- orthorhombic (Pca2_1) Hf₀.₅Zr₀.₅O₂(001) ferroelectric capacitor with Ti-terminated TiN(111) electrodes at zero bias, 8 cation planes thick, ordered alloy, rock-salt TiN strained to fit the film, abrupt single-domain model, polarization counted from cubic fluorite, with 1/2 N added for each outermost cation at its top interface: r2SCAN+rVV10 (remark: not checked against measurements; a band edge is near the Fermi level in r2SCAN+rVV10, so carriers may spill into the film; electrons in the film probably pin an interface's barrier; such voltages were far off in lab checks, mostly with the wrong sign) top-minus-bottom electron barrier asymmetry at D = 0, expressed as a voltage 0.13 V
- zero-bias MIM junction of FE ZrO₂(001) (Pca2_1) with Mo(110) on both sides, 8 cation planes thick, bcc Mo strained to fit the film, abrupt single-domain model, polarization counted from cubic fluorite, with 1/2 O removed and 1/2 F added for each outermost cation at its top interface: TASK on r2SCAN+rVV10 geometries (remark: not checked against measurements; such voltages were far off in lab checks, mostly with the wrong sign) top-minus-bottom electron barrier asymmetry at D = 0, expressed as a voltage 0.06 V
- metal-ferroelectric-metal stack of (111)-oriented Pca2_1 Hf₀.₅Zr₀.₅O₂ and Pt(111) electrodes at zero bias, 6 cation planes thick, ordered alloy, fcc Pt strained to fit the film, abrupt single-domain model, polarization counted from cubic fluorite, with 1/2 O added for each outermost cation at its top interface: TASK on r2SCAN+rVV10 geometries (remark: not checked against measurements; an electrode reconstructed; such voltages were far off in lab checks, mostly with the wrong sign) top-minus-bottom electron barrier asymmetry at D = 0, expressed as a voltage 0.93 V
- orthorhombic (Pca2_1) HfO₂(001) ferroelectric capacitor with Ti-terminated TiN(111) electrodes at zero bias, 8 cation planes thick, rock-salt TiN strained to fit the film, abrupt single-domain model, polarization counted from cubic fluorite, with 1/2 F added for each outermost cation at its top interface: RPBE on r2SCAN+rVV10 geometries (remark: not checked against measurements; such voltages were far off in lab checks, mostly with the wrong sign) top-minus-bottom electron barrier asymmetry at D = 0, expressed as a voltage -0.10 V